DFT results

1. β-Si₃N₄(0001) with 6.0 NH₂/nm² and 6.0 NH/nm², band of the rock of CH3 bonded to N (the highest in wavenumber of 3 such; 3 modes per cell) at the reacting site after the step N-H* + Hf(NMe2)4 → N-Hf(NMe2)3* + HNMe2, cell area 1.5 nm²: rev-vdW-DF2 (remark: not checked against measurements; the product may have lower forms) IR intensity per cell with the field normal to the surface 14 km/mol
2. bare Si(001)-2×1, band of the wag of AsH2 bonded to Ge (one mode per cell) at the reacting site after the step AsH3(g) → AsH2* + H* (at neighbouring atoms of two dimers in one row (bare Ge and bare Ge)), cell area 2.4 nm²: rev-vdW-DF2 (remark: not checked against measurements; the product may have lower forms) IR intensity per cell with the field normal to the surface 4.4 km/mol
3. bare ruthenium (0001) substrate, band of the rock of CH3 bonded to Ru and Si (the 2nd highest in wavenumber of 3 such; one mode per cell) at the reacting site before the step Cl* + SiMe3* → SiMe3Cl (earlier: SiMe3Cl dissociates at its bond to Cl), cell area 1.0 nm²: PBEsol (remark: not checked against measurements) IR intensity per cell with the field normal to the surface 0.1 km/mol
4. amorphous SiO₂ surface with 4.1 OH groups per nm², band of the rock of CH3 bonded to N (the 2nd highest in wavenumber of 6 such; one mode per cell) at the reacting site after the step O-H* + SiMe2(NMe2)2 → O-SiMe(NMe2)2* + CH4, cell area 1.5 nm²: rev-vdW-DF2 (remark: not checked against measurements; one small patch, and a learned potential made the glass; the product may have lower forms) IR intensity per cell with the field normal to the surface 26 km/mol